ordered Cd0.25Zn0.75S0.75Se0.25 (R3m, #160) by DFT-LDA → stiffness matrix element C13 48.22 GPa, stiffness matrix element C33 141.9 GPa, stiffness matrix element C44 24.25 GPa, νH 0.329, polycrystalline longitudinal sound velocity 4.851 km/s, aggregate shear-wave velocity VS 2.447 km/s
Mg5CaAs4 (P-3m1, #164) by HSE12 → stiffness matrix element C13 27.36 GPa, stiffness matrix element C33 97.87 GPa, stiffness matrix element C44 31.53 GPa, νH 0.269, polycrystalline longitudinal sound velocity 5.332 km/s, aggregate shear-wave velocity VS 2.999 km/s
Al2Co (I4/mmm, #139) by DFT-LDA → stiffness matrix element C13 125.7 GPa, stiffness matrix element C33 222.7 GPa, stiffness matrix element C44 154.4 GPa, νH 0.300
Mn4Pd3Fe (P4/mmm) by DFT (PBEsol) → stiffness matrix element C13 145.1 GPa, stiffness matrix element C33 225.2 GPa, stiffness matrix element C44 104.9 GPa, max. atomic spin moment ms 3.889 μB, νH 0.305, polycrystalline longitudinal sound velocity 5.311 km/s
ordered Cd0.25Zn0.75S0.25Te0.75 (R3m, #160) by DFT (PBEsol) → stiffness matrix element C13 35.08 GPa, stiffness matrix element C33 92.85 GPa, stiffness matrix element C44 19.77 GPa, νH 0.317, polycrystalline longitudinal sound velocity 3.853 km/s, aggregate shear-wave velocity VS 1.996 km/s
AgSrP (P-6m2, #187) by DFT (PBEsol) → stiffness matrix element C13 25.62 GPa, stiffness matrix element C33 94.61 GPa, stiffness matrix element C44 27.89 GPa, νH 0.264, polycrystalline longitudinal sound velocity 4.513 km/s, aggregate shear-wave velocity VS 2.558 km/s
Zr2WRh (P4/mmm) by hybrid DFT (HSE06) → stiffness matrix element C13 119.2 GPa, stiffness matrix element C33 287.1 GPa, stiffness matrix element C44 62.40 GPa, νH 0.362, polycrystalline longitudinal sound velocity 4.832 km/s, aggregate shear-wave velocity VS 2.249 km/s
ordered Ga0.25Al0.75Sb0.25As0.75 (R3m, #160) by DFT (PBEsol) → stiffness matrix element C13 34.04 GPa, stiffness matrix element C33 130.3 GPa, stiffness matrix element C44 32.46 GPa, νH 0.263, empirically estimated Vickers hardness 5.616 GPa, polycrystalline longitudinal sound velocity 5.213 km/s
TaNbWCu (P4mm) by DFT (PBEsol) → stiffness matrix element C13 158.2 GPa, stiffness matrix element C33 293.1 GPa, stiffness matrix element C44 67.04 GPa, direction-averaged ωp 5.134 eV, basal-plane Drude plasma energy ħω_p 4.977 eV, Drude plasma energy ħω_p along the c axis 5.434 eV
ordered BeCd0.25Zn0.75S2 (P3m1, #156) by DFT (PBEsol) → stiffness matrix element C13 46.34 GPa, stiffness matrix element C33 188.4 GPa, stiffness matrix element C44 33.50 GPa, νH 0.289, polycrystalline longitudinal sound velocity 6.102 km/s, aggregate shear-wave velocity VS 3.322 km/s
Bi3O4Br (P4/mmm) by BEEF-vdW → stiffness matrix element C13 26.47 GPa, stiffness matrix element C33 69.34 GPa, stiffness matrix element C44 17.40 GPa, νH 0.286, polycrystalline longitudinal sound velocity 3.424 km/s, aggregate shear-wave velocity VS 1.875 km/s
AlCd2AgTe4 (I-42m, #121) by DFT (PBEsol) → stiffness matrix element C13 38.97 GPa, stiffness matrix element C33 56.94 GPa, stiffness matrix element C44 21.43 GPa, νH 0.345, polycrystalline longitudinal sound velocity 3.419 km/s, aggregate shear-wave velocity VS 1.661 km/s
PtCoH6 (R-3, #148) by DFT (PBEsol) → stiffness matrix element C13 50.75 GPa, stiffness matrix element C33 127.3 GPa, stiffness matrix element C44 19.90 GPa, max. atomic spin moment ms 0.664 μB, νH 0.341, polycrystalline longitudinal sound velocity 3.535 km/s
Al2CuAuSe4 (I-4, #82) by DFT (PBEsol) → stiffness matrix element C13 61.54 GPa, stiffness matrix element C33 91.82 GPa, stiffness matrix element C44 24.78 GPa, νH 0.361, polycrystalline longitudinal sound velocity 4.159 km/s, aggregate shear-wave velocity VS 1.937 km/s
AgLaOSe (P4/nmm, #129) by DFT (PBEsol) → stiffness matrix element C13 54.56 GPa, stiffness matrix element C33 87.27 GPa, stiffness matrix element C44 36.52 GPa, νH 0.287, polycrystalline longitudinal sound velocity 4.169 km/s, aggregate shear-wave velocity VS 2.277 km/s
AgPdLu2 (P4/mmm, #123) by DFT (PBEsol) → stiffness matrix element C13 80.10 GPa, stiffness matrix element C33 123.1 GPa, stiffness matrix element C44 42.39 GPa, νH 0.342, polycrystalline longitudinal sound velocity 3.519 km/s, aggregate shear-wave velocity VS 1.724 km/s